Calculated properties

compound & space group & method & 5d orbital population per Ce atom (occupied states) & 4f orbital population per Ce atom (occupied states) & occupied Ce 4f band center relative to the valence band maximum [eV] & 6d orbital population per Pu atom (occupied states) & 5f orbital population per Pu atom (occupied states) & occupied Pu 5f band center relative to the valence band maximum [eV] \\
\hline
sodium cerium plutonium selenide Na3CePu2Se6 & C2/m, no. 12 & r2SCAN+rVV10 & 1.8 & 1.2 & -0.23 & 2.0 & 5.3 & -1.12 \\